tetragonal Ba2AuInO4 [P4/mmm, No. 123] by SCAN -> electron effective mass 0.30 m_0
rhombohedral Ca2LaNbO6 [R-3, No. 148] by mBEEF -> electron effective mass 1.18 m_0
rhombohedral KTlI2 [R3m, No. 160] by SG4 -> electron effective mass 0.36 m_0
hexagonal RbKNaP [P63mc, No. 186] by DFT-PBEsol -> electron effective mass 0.12 m_0
monoclinic Cd2Ge2As3P [C2, No. 5] by DFT (r2SCAN) -> electron effective mass 0.04 m_0
K2NaTa3O9 [P-3m1] by DFT-PBEsol -> electron effective mass 0.39 m_0
tetragonal RbKCd2As2 [P4mm, No. 99] by mTASK (remark: doubtful) -> electron effective mass 0.24 m_0
monoclinic Ag5AlF8 [C2/m, No. 12] by DFT (LDA) -> electron effective mass 0.52 m_0
trigonal Ba2CdH6 [P-3m1, No. 164] by WC -> electron effective mass 0.36 m_0
cubic GaNbO4 (gallium niobate) [F-43m, No. 216] by DFT-PBEsol (remark: doubtful) -> electron effective mass 0.89 m_0
CsCu3SSe [P3m1] by HSE03 -> electron effective mass 0.47 m_0
In2LuAlS6 [R3] by r2SCAN+SOC -> electron effective mass 0.26 m_0
Sc5AuS8 [F-43m] by DFT (r2SCAN) -> electron effective mass 0.39 m_0
tetragonal In2Ga2BN5 [I-4m2, No. 119] by DFT-PBEsol -> electron effective mass 0.12 m_0
B5P3AsSb [R3m] by r2SCAN+rVV10 -> electron effective mass 0.32 m_0
monoclinic Li2InRhO4 [P2/m, No. 10] by hybrid DFT (HSE06) -> electron effective mass 0.90 m_0
orthorhombic Cs4Ag2TaNbSe8 [F222, No. 22] by DFT-PBEsol -> electron effective mass 2.73 m_0
orthorhombic Pb2CdSSe2 [Imm2, No. 44] by vdW-DF3-opt2 (remark: doubtful) -> electron effective mass 0.17 m_0
RbSnAs [R3m] by DFT (r2SCAN) -> electron effective mass 0.10 m_0
orthorhombic Cu2SiSeTe2 [Cmc21, No. 36] by BEEF-vdW (remark: doubtful) -> electron effective mass 0.45 m_0
cubic SrNbOsGa [F-43m, No. 216] by LAK -> electron effective mass 0.19 m_0
rhombohedral MnHfO3 [R-3, No. 148] by hybrid DFT (HSE06) -> electron effective mass 0.44 m_0
tetragonal In2Al3Sb5 [I-4m2, No. 119] by EV93 -> electron effective mass 0.07 m_0
triclinic VCr3Se5S [P1, No. 1] by DFT (r2SCAN) (remark: doubtful: the gap is so narrow that the bands may be inverted) -> electron effective mass 1.87 m_0